First-principles data

cubic KI (110) on top of cubic PtAs₂ (110) by r2SCAN+rVV10 with HSE06 band edges → valence band lineup (film measured from the substrate) -1.92 eV, conduction band lineup (film measured from the substrate) 2.15 eV
UAsS (P4/nmm) by DFT (r2SCAN) → visible transmittance T_vis at a film thickness of 10 nm 50 %
NiPd₅Se (#123) by r2SCAN + SOC → MAE per unit volume 0.055 MJ/m³, magnetic anisotropy energy (MAE) 0.037 meV per magnetic atom
KNaNdTaO₅ (#129), W(Ta), Δμ at the growth limit of lowest defect ΔH_f by r2SCAN with HSE06 band edges → defect formation energy at the valence band maximum (q = +1) -3.40 eV, defect formation energy at the valence band maximum (q = 0) 0.57 eV, defect formation energy at the valence band maximum (q = -1) 5.48 eV
BaAgB₉O₁₅ (#161), calculated at 300 K by DFT (r2SCAN) → four-phonon scattering as a percentage of all scattering of heat-carrying phonons 9, percent of lattice heat conduction due to interband phonon tunneling 31
Fe₆GaSi (#123) by r2SCAN + SOC → magnetic anisotropy energy (MAE) -0.0099 meV per magnetic atom
BaIr₂GaB (#107) by DFT (r2SCAN) → V_zz(Ir) 40.4 ×10²¹ V/m², (V_xx − V_yy)/V_zz at the Ir site 0.31
Tl₂CaPaSe₄ (#10) by r2SCAN+rVV10 → closest Pa–Se contact distance 2.83 Å, closest Ca–Se contact distance 2.96 Å, closest Tl–Se contact distance 3.25 Å
Ba4PuCl10 (I4/m) by r2SCAN+rVV10 → computed band gap including spin-orbit coupling 0.22 eV
RbAg₂IrCl₈ (#2), 193Ir Mössbauer resonance by r2SCAN+rVV10 → ΔE_Q(Ir) -2.03 mm/s, V_zz(Ir) -12.5 ×10²¹ V/m², (V_xx − V_yy)/V_zz at the Ir site 0.55
Ni₂Au₂Zn₃ (#12) by DFT (r2SCAN) → V_zz(Au) 8.70 ×10²¹ V/m², (V_xx − V_yy)/V_zz at the Au site 0.01
Sr₂MgP₂ (#36) by HSE06 + SOC → intrinsic Seebeck coefficient at 900 K -579 uV/K
TiV₂S₄ (#12) by r2SCAN + SOC → MAE per unit volume 0.025 MJ/m³, magnetic anisotropy energy (MAE) 0.0094 meV per magnetic atom
Sc₃FeRh₄ (#123) by r2SCAN + SOC → MAE per unit volume -0.69 MJ/m³, magnetic anisotropy energy (MAE) -0.54 meV per magnetic atom
Ir₂ZrGa (#139), 193Ir Mössbauer resonance by DFT (r2SCAN) → ΔE_Q(Ir) 2.03 mm/s, V_zz(Ir) 13.1 ×10²¹ V/m², (V_xx − V_yy)/V_zz at the Ir site 0.00
Sr2NiAuAs2 (P-6m2) by DFT (r2SCAN) → V_zz(Au) 45.0 ×10²¹ V/m², (V_xx − V_yy)/V_zz at the Au site 0.00, absolute value of the nuclear quadrupole coupling constant of gold 595 MHz, Au NQR frequency ν_NQR (highest line) 297 MHz
BaAuScSe₃ (#11) by r2SCAN+rVV10 → absolute value of the nuclear quadrupole coupling constant of gold 168 MHz, Au NQR frequency ν_NQR (highest line) 84.3 MHz
NaAc₄AuO₈ (#65) by DFT (r2SCAN) → V_zz(Au) 24.6 ×10²¹ V/m², (V_xx − V_yy)/V_zz at the Au site 0.01
BaSr₃Ca₈ (#8) by DFT (r2SCAN) → intraband plasma frequency 0.85 eV, rms Fermi velocity ⟨v_F²⟩^(1/2) 1.87 ×10⁵ m/s, ρ_0 × λ 140 ×10⁻¹⁶ Ω m², min. plasma freq. 0.76 eV, largest principal plasma frequency 0.97 eV, resistivity scaling figure of merit ρλ for the best axis 103 ×10⁻¹⁶ Ω m²
Ti3Mn2Rh (P4/mmm) by DFT (r2SCAN) → magnon energy bandwidth 410 meV
FrRhF₆ (#148) by r2SCAN + SOC → rhodium orbital moment m_orb for S ∥ c -0.007 μB, orbital moment of F for a-axis magnetisation 0.014 μB
TiTa2Cr (P4/mmm) by r2SCAN + SOC → MAE per unit volume -1.52 MJ/m³, magnetic anisotropy energy (MAE) -0.61 meV per magnetic atom
Mn₄AlSiC₂ (#187) by r2SCAN + SOC → MAE per unit volume 0.51 MJ/m³, magnetic anisotropy energy (MAE) 0.069 meV per magnetic atom
SrYMnS₄ (#2) by hybrid DFT (HSE06) → computed smallest direct gap 1.63 eV
ZnBe₃Te₄ (#215), Tb(Zn) by r2SCAN with HSE06 band edges (remark: 4f levels left out) → trap depth E_c − E_t (0/-) 0.36 eV
Ta6O13(TeO3)2 (P63/m), W on Ta's site, in the growth that favours it most by r2SCAN+rVV10 with HSE06 band edges → midgap formation energy 0.10 eV
B₆P (#166), Vac(B), Wyck. 18h, x/a = 0.1, y/b = 0.9, z/c = 0.38 by hybrid DFT (HSE06) → trap level E_t − E_v (+/0) 1.08 eV, trap depth E_c − E_t (+/0) 2.14 eV, trap level E_t − E_v (0/-) 1.78 eV, trap depth E_c − E_t (0/-) 1.44 eV, trap level E_t − E_v (-/2-) 3.04 eV, trap depth E_c − E_t (-/2-) 0.17 eV
MnCrV₄O₁₂ (#1) by r2SCAN+U → total magnetic moment per atom 0.00 Bohr magnetons per atom
Be₄Si₂O₇(OH)₂ (#36) by DFT (r2SCAN) → upper limit of the energy barrier to polarisation reversal 251 meV/atom, polar well depth ΔE per atom (upper bound) 251 meV/atom, nonpolar reference energy per atom above the polar state 251 meV/atom
LiAuF6 (R-3) by DFT (r2SCAN) → absolute value of the nuclear quadrupole coupling constant of gold 1.52 MHz, Au NQR frequency ν_NQR (highest line) 0.758 MHz
Hf₅CoRh₄ (#123) by r2SCAN + SOC → MAE per unit volume 0.031 MJ/m³, magnetic anisotropy energy (MAE) 0.033 meV per magnetic atom
CsKMoBr₆ (#149) by r2SCAN + SOC → MAE per unit volume -2.48 MJ/m³, magnetic anisotropy energy (MAE) -5.6 meV per magnetic atom